At the DFT-PBEsol level, BaRuO2Se (P4/mmm) (at 15 GPa) (remark: doubtful) shows a magnetic moment of 0.3 Bohr magnetons per atom. At the DFT (r2SCAN) level, NbWCo6 (#187) (spins ferromagnetic) shows a magnetic moment of 0.4 Bohr magnetons per atom. At the DFT-PBEsol level, SrRuO3 (Imma) shows a magnetic moment of 0.0 Bohr magnetons per atom. Experiment gives SrRuO3 (orthorhombic perovskite, Pnma) a saturation moment per atom of 0.28 μB. At the DFT (r2SCAN) level, MoCoIr (#74) shows a magnetic moment of 0.6 Bohr magnetons per atom. According to r2SCAN0, CrF2 (P21/c) (+2.4% biaxial strain in the (100) plane) has a magnetic moment of 1.3 Bohr magnetons per atom. According to DFT-PBEsol, Cu2MnGaSe4 (#82) (+1% uniaxial strain along [001]) has a magnetic moment of 0.5 Bohr magnetons per atom. At the DFT-PBE level, V2TaMoO8 (#65) shows a magnetic moment of 0.4 Bohr magnetons per atom. At the PBEsol0 level, NaCoO2 (Pmmn) (+2% uniaxial strain along [001]) shows a magnetic moment of 0.5 Bohr magnetons per atom.